Calculated properties

trigonal Ge2 La1 Pt2 Zr1 (space group P-3m1, trigonal) by HSE06 → ΔHf -1.2 eV atom⁻¹
tetragonal Ag1 La1 O1 Se1 (space group P4/nmm, tetragonal) by vdW-DF2 → ΔHf -2.2 eV atom⁻¹